Mo₃Se₂S₄ (P3m1, No. 156) was studied in r²SCAN+rVV10, where its energy of formation equals -0.89 eV per atom.
Within DFT (r2SCAN), wurtzite boron nitride is found to have an energy of formation of -1.30 eV per atom. When it is measured, the formation enthalpy is -262 kJ/mol (w-BN (wurtzitic), 298 K, derived from measured w-BN to h-BN transformation enthalpy, differential scanning calorimetry).
Within r²SCAN+U, BaLaCrO₄ (barium lanthanum chromium oxide) (I4mm, No. 107) is found to have an energy of formation of -3.11 eV per atom.
SrAg₄F₁₂ (strontium silver fluoride) (Im3̄m, No. 229) was studied in DFT (r2SCAN), where its energy of formation equals -1.76 eV per atom.
Within DFT (r2SCAN), BaInGaF₆ (barium indium gallium fluoride) (P3m1, No. 156) is found to have an energy of formation of -3.12 eV per atom.
Within r²SCAN+rVV10, MgCd₂Se₂S (Cmc2₁, No. 36) is found to have an energy of formation of -1.01 eV per atom.
Within r²SCAN+U, trirutile LiFe₂F₆ (P4₂nm, No. 102) is found to have an energy of formation of -2.74 eV per atom.
C₂H₁₄CuF₈N₂O₄V₂ (P1̄, No. 2) was studied in r²SCAN+U+rVV10, where its energy of formation equals -1.42 eV per atom.
AgCu₂F₆ (silver copper fluoride) (C2/m, No. 12) was studied in DFT (r2SCAN), where its energy of formation equals -1.66 eV per atom.
Within DFT (r2SCAN), PdGeF6 (R-3) is found to have an energy of formation of -2.20 eV per atom.
BaFeN₂ (barium iron nitride) (Cmce, No. 64) was studied in DFT (r2SCAN), where its energy of formation equals -0.58 eV per atom.
Within DFT (r2SCAN), LiLa2RuO6 (P21/c) is found to have an energy of formation of -2.71 eV per atom.
Within DFT (r2SCAN), BaSbF₇ (P1̄, No. 2) is found to have an energy of formation of -3.14 eV per atom.
K2NaGaAs2 (Ibam) was studied in r²SCAN+rVV10, where its energy of formation equals -0.65 eV per atom.
Cu2HgGeTeSe3 (Cm) was studied in r²SCAN+rVV10, where its energy of formation equals -0.24 eV per atom.
Within DFT (r2SCAN), cotunnite HfO2 (Pnma) is found to have an energy of formation of -3.69 eV per atom. Experiment gives HfO2 (monoclinic, P21/c) a formation enthalpy of -3.9547 eV/atom (298 K).
Within DFT (r2SCAN), SrOs2P2 (I4/mmm) is found to have an energy of formation of -0.76 eV per atom.
Sm3NiAlS7 (P63) was studied in DFT (r2SCAN), where its energy of formation equals -1.87 eV per atom.
Sr4Ti4O11 (Amm2) was studied in r²SCAN+U, where its energy of formation equals -3.31 eV per atom.
Within r²SCAN+U, WMoF6 (R-3) is found to have an energy of formation of -2.65 eV per atom.
Within DFT (r2SCAN), NaSr₄B₃N₆ (Im3̄m, No. 229) is found to have an energy of formation of -1.26 eV per atom.
BaNiP2O7 (P-1) was studied in r²SCAN+U, where its energy of formation equals -2.62 eV per atom.
Within r²SCAN+rVV10, ordered CdSe₀.₂₅S₀.₇₅ (R3m, No. 160) is found to have an energy of formation of -0.76 eV per atom.
FeNiAs (iron nickel arsenide) (Pm, No. 6) was studied in DFT (r2SCAN), where its energy of formation equals -0.13 eV per atom.